Calculated properties

Formula  Case  Theory  Remark  Activation energy relative to the separately adsorbed reactants [eV]
reaction RhCl(PF₃)₂* + H* → Rh(PF₃)₂* + HCl* on Rh(111) precovered with 5.1 H per nm²  in-plane cell area 1.57 nm²  RPBE//rev-vdW-DF2  it may split as it lands; the barrier may be too low, as DFT didn't follow the whole path; DFT didn't follow the whole path  0.79
reaction Mo(C6H6)2* + O* → Mo(C6H6)* + cyclo[CH(O)CHCHCHCHCH]* on Mo(110) precovered with 4.6 O per nm²  in-plane cell area 1.75 nm²  optB88-vdW//rev-vdW-DF2  the same calculation in rev-vdW-DF2 missed its lab check on clean surfaces' barriers; the path may rise further; only an estimate, as no saddle converged  1.31
the reaction RuCl2(CO)3* + Si* → RuCl(CO)3* + SiCl* on Ru(0001) precovered with 12.6 Si per nm²  1.59 nm² cell  RPBE//rev-vdW-DF2  the surface itself rearranges; an adsorbed state may be short-lived; it may split as it lands; the layer has a lower arrangement that the search missed; the barrier may be far too high, as the path may not begin at the reactant's lowest pose; the search may have missed a lower arrangement of the layer  0.96
the reaction Ir(CH2CHCH2)2* + O* → Ir(CH2CHCH2)(CH2CHCH)* + OH* on Ir(100)  -  r2SCAN+rVV10//rev-vdW-DF2  the same calculation in rev-vdW-DF2 missed its lab check  0.77